DFT results

## Zn3Se2Te (Cc, No. 9)
DFT-LDA results
mh* (harmonic average over directions): 0.188 m₀